## hexagonal WC (space group P-6m2), averaged over orientations, single crystal with fully diffuse surfaces
RPBE + a Boltzmann size-effect model results
remark: not checked against measurements; its bulk resistivity comes from a calculation that missed its lab check
square-wire resistivity at 295 K (5 nm wide): 67.8 μΩ cm
square-wire resistivity at 295 K (10 nm wide): 40.6 μΩ cm
square-wire resistivity at 295 K (20 nm wide): 26.7 μΩ cm
square-wire resistivity at 295 K (50 nm wide): 18.2 μΩ cm

## MoOI3* → MoOI2* + I* on Mo(110) precovered with 14.3 Si/nm², 1.12 nm² cell
optB88-vdW//rev-vdW-DF2 results
remark: the same calculation in rev-vdW-DF2 missed its lab check on clean surfaces' barriers; the surface itself rearranges
reverse activation barrier from the separately adsorbed products: 0.35 eV

## NH2/NH-terminated amorphous Si3N4 (4.3 NH2/nm², 4.3 NH/nm²), reaction N-H* + Hf(NMe2)4 → N-Hf(NMe2)3* + HNMe2 (Hf(NMe2)4 = tetrakis(dimethylamido)hafnium) at a full inhibitor layer of pivalic acid (bound by tBuCOOH + NH2* → C5H9O2* + NH3; 3.4 per nm²), less one molecule per cell,, 1.16 nm² cell
ωB97M-V//r2SCAN+rVV10 results
remark: not checked against measurements; its edge-sharing tetrahedra may be unusually reactive; one patch of a glass that a learned potential made; the slab has a lower form
transition-state energy (relative to the separated reactants): 1.50 eV
activation barrier (from the adsorbed state): 2.34 eV
shift of the transition-state energy by the inhibitor (inhibited less uninhibited surface, each at its best site): 2.49 eV
reaction energy (from the separated reactants to the adsorbed products): 0.80 eV
reaction energy (from the separated reactants to the separated products): 0.52 eV

## a-In–Ga–Zn–O with cation ratio In:Ga:Zn = 1:3:6, Ga atom (neighbours O at 1.81, 1.85, 1.90 and 1.92 Å; nearest metal In at 2.91 Å; 2.73 Å from the defect) at interstitial H (charge 0; as H on metal; nearest metals Zn at 1.8 Å, Zn at 2.4 Å, Ga at 2.7 Å, Ga at 2.8 Å and In at 3.3 Å)
HSE06 on r2SCAN geometries results
remark: a learned potential made the glass; the structure isn't a minimum in HSE06; this method's Ga and In couplings were 30 to 70% too small in two measured radicals; the isotropic part lacks core polarization; this form is never the stable one in HSE06
isotropic ⁶⁹Ga hyperfine coupling: -23.6 MHz
principal ⁶⁹Ga hyperfine value (smallest in size): -23.2 MHz
principal ⁶⁹Ga hyperfine value (middle in size): -23.6 MHz
principal ⁶⁹Ga hyperfine value (largest in size): -24.0 MHz

## a-In–Ga–Zn–O with cation ratio In:Ga:Zn = 1:3:2, O atom (bonded to 1 In, 1 Ga and 2 Zn at 1.89 to 2.23 Å), defect-free, quenched sample 7
LAK on r2SCAN geometries results
remark: such values missed their lab check; a learned potential made the glass
quadrupole coupling C_Q of ¹⁷O: 2.92 MHz

## Si0.75Ge0.25(110)/SiO2 heterostructure with the Si0.75Ge0.25 epitaxially strained to Si, Si atom (bonded to 2 O at 1.62 to 1.63 Å and 1 Si at 2.34 Å; 0.0 Å from the defect's centre; 1.4 Å into the amorphous SiO2 from the interface) at a Si dangling bond (backed by two O and one Si) (charge 0; spin moment 1 μB; 1.4 Å into the amorphous SiO2 from the interface) in a stack
HSE results
remark: one small model of the interface
intrinsic-atomic-orbital (IAO) charge of Si (ground state): 1.03 e

## the gas-phase reaction SbH3 + NH3 → SbH2(NH2) + H2
PBE0-D3(BJ) results
magnitude of the transition state's imaginary frequency: 1402 cm-1
N-H distance in the transition state (breaking bond): 1.209 Å
Sb-H distance in the transition state (breaking bond): 2.261 Å
H-H distance in the transition state (forming bond): 1.140 Å
Sb-N distance in the transition state (forming bond): 2.176 Å

## reaction ScCpCl* → Sc(Cp)* + Cl* on Sc/Si-terminated ScSi(010) (axes c < a < b)
harmonic transition-state theory on rev-vdW-DF2 results
remark: this method missed its lab check on barriers; the program warned about an electronic state
log10 of the forward rate constant in s⁻¹ (200 °C): 3.7
log10 of the forward rate constant in s⁻¹ (300 °C): 5.4
log10 of the forward rate constant in s⁻¹ (400 °C): 6.5
log10 of the backward rate constant in s⁻¹ (300 °C, per site at unit coverages): 11.9

## hydroxylated monoclinic HfO2(-111), with 2.3 terminal OH and 2.3 bridging OH per nm², O atom (in CH3O3S; bonded to S, and to Hf of the surface; one of 2 alike) of reacted MeSO3H (split into CH3O3S (on Hf) and H (on O)), coverage 0.76 per nm²
PBEsol ΔSCF on r2SCAN+rVV10 geometries results
remark: its lab check passed, but had no case like this; other products may be lower
core-level O 1s binding energy (from the vacuum level of the adsorbate-free surface, calibrated to one measured line): 537.03 eV
core-level O 1s binding-energy shift (relative to the substrate's own line): 1.68 eV

## interstitial H near the interface of SiO2 on Si(001) under 1.5% biaxial tension, 0.4 Å into the amorphous SiO2 from interface 1, bonded to 1 Si at charge +1, bonded to 1 H at charge -1
HISS results
remark: one site in one model; shallow levels aren't counted; includes a wider rearrangement of the stack
stable charge across the gap of Si: 1 e

## CH3I* → CH3* + I* on the Si-terminated NbSi2(10-12) surface
RPBE//rev-vdW-DF2 results
activation barrier from the adsorbed reactant: 0.88 eV
energy of the transition state relative to the gas-phase reactant: 0.80 eV

## InGaZnO4 in the amorphous phase, Ga atom (bonded to 4 O; 3.69 Å from the defect) at interstitial H (charge -1; as a hydroxyl; nearest metals Ga at 2.5 Å, Ga at 2.7 Å, In at 2.8 Å, Ga at 3.2 Å and Zn at 3.2 Å)
HSE06 on r2SCAN geometries results
remark: such values missed their lab check; a learned potential made the glass; it may ionize in a larger cell; metals trap two of the electrons, and in HSE06 such forms are almost never as stable as charge +1; includes a lasting rearrangement of the glass
quadrupole coupling C_Q of ⁷¹Ga: 13.5 MHz

## interstitial H in amorphous In-Ga-Zn oxide (In:Ga:Zn = 1:4:1), charge -1, with H bonded to In at 1.70 Å, and 2.52 Å from the nearest O
r²SCAN results
remark: a learned potential made the glass; this method's wavenumbers just missed their lab check
highest harmonic wavenumber of H: 1866 cm-1
Bader charge of H: -0.34 e

## Ru interstitial in a-Si3N4, Fermi level at mid-gap
r2SCAN+rVV10 on r2SCAN geometries results
remark: not checked against measurements; a learned potential made the glass; the guest binds to a flaw of the glass in some cells
most stable charge state: 0.00 e

## aqueous reaction SiF3-NHSiH3 + HF2⁻ (Si–N scission, SiN_x cluster model), no further explicit waters, etchant at 1 mol/L, associative path
PBE0-D3(BJ)/SMD//B3LYP-D4 results
remark: this method missed its lab check; no saddle was found, so a constrained structure stands in for it; with so few waters the separated reactants lie too high, so the etchant seems too reactive
Gibbs energy of the third transition state relative to the separated reactants (Si-N breaks, 25 °C): -56.5 kJ/mol

## Mo5Al22 (space group Fdd2)
r2SCAN+rVV10//rev-vdW-DF2 results
remark: not checked against measurements
harmonic free energy of formation at 200 °C: -0.252 eV/atom
harmonic free energy of formation at 300 °C: -0.247 eV/atom
harmonic free energy of formation at 400 °C: -0.242 eV/atom

## Ge-Si bond oxidation in SiGe (modeled as a Ge(GeH3)(SiH3)(OH)-SiH3 cluster) by peracetic acid (PAA) in aqueous solution, 3 further explicit waters, etchant at 1 mol/L, multistep oxidation
ωB97M-V/SMD//B3LYP-D4 results
remark: this method missed its lab check; ωB97M-V's barriers for Ge and SiGe are far above those from measured etch rates
gas-phase electronic part of the Gibbs energy barrier at 25 °C: 36.9 kJ/mol
continuum solvation part of the Gibbs energy barrier at 25 °C: -22.6 kJ/mol
zero-point part of the Gibbs energy barrier at 25 °C: 7.4 kJ/mol
thermal enthalpy part of the Gibbs energy barrier at 25 °C: -4.5 kJ/mol
entropic (-TΔS) part of the Gibbs energy barrier at 25 °C: 65.9 kJ/mol

## θ-Al2O3 (space group C2/m), W migration by the interstitial mechanism, path: the lowest for long-range travel along one line, charge +2
HSE results
remark: a rival form or path lies close; the supercell may bias an open shell's anisotropy; not checked against measurements
slope of the migration barrier with tensile biaxial strain in the (001) plane: 3 meV/%
slope of the migration barrier with tensile strain under uniaxial stress along [100]: -67 meV/%

## InP (space group No. 216), in tension along [111], other stresses relaxed
GGA-PBEsol results
remark: not checked against measurements
engineering tensile strain at the peak stress: 17.5 %

## wurtzite GaN with Y on 33.3% of the cation sites, (0001) film at -3% biaxial strain, one quasi-random Ga32Y16N48 cell, single domain
DFT-LDA results
remark: not checked against measurements
piezoelectric constant e33: 1.04 C/m²
piezoelectric constant e31: -0.86 C/m²
piezoelectric constant e15: -0.72 C/m²
piezoelectric constant e31,f of a clamped film: -1.37 C/m²

## single Au atom on free-standing ML 1H-MoS2 with a pair of nearest-neighbour vacant S columns, where it lands
r2SCAN+rVV10 results
Bader charge of Au: -0.22 e
Hirshfeld moment of Au: 0.02 μB
net spin moment: 1 μB
shortest Au-Mo distance: 2.70 Å

## a-In–Ga–Zn–O with cation ratio In:Ga:Zn = 10:1:1, In atom (bonded to 5 O; 2.50 Å from the defect) at an O vacancy (charge 0; the missing O was bonded to 3 In; nearest metals In at 1.3 Å, In at 1.9 Å, In at 2.5 Å, In at 3.6 Å and In at 3.6 Å)
LAK on r2SCAN geometries results
remark: such values missed their lab check, which had only other elements; a learned potential made the glass; includes a lasting rearrangement of the glass
quadrupole coupling C_Q of ¹¹⁵In: -353 MHz

## the gas-phase reaction Mo(MeCp)(CO)(NO) + B(OH)(OSiH3)2 → MoH(OB(OSiH3)2)(MeCp)(CO)(NO), second reactant: a molecular model of boron's hydroxyl; surface modeled: silica
transition-state theory with Eckart tunneling on ωB97M-V//ωB97X-D3(BJ) results
remark: not checked against measurements
log10 of the reaction probability per collision (100 °C, high-pressure limit): -6.0
log10 of the reaction probability per collision (200 °C, high-pressure limit): -6.2
log10 of the reaction probability per collision (300 °C, high-pressure limit): -6.3
log10 of the reaction probability per collision (400 °C, high-pressure limit): -6.4

## Ti(OH)3–OTi(OH)3 + H2O (aqueous Ti–O cleavage, TiO2 cluster model), 3 further explicit waters, in pure water, hydrolysis
ωB97M-V/SMD//B3LYP-D4 results
remark: this method missed its lab check; the metal has fewer neighbors than in many solids, so may react far more easily than its film; the metal may hold too few waters; ωB97M-V's barriers on metals are below measured ones; forms with a further bridge, which can be much lower, were left out
Gibbs energy barrier at 25 °C (largest rise from the reactants or any minimum reached first): 46.4 kJ/mol
log10 of the Eyring rate per bond in s⁻¹ (25 °C, in pure water): 4.7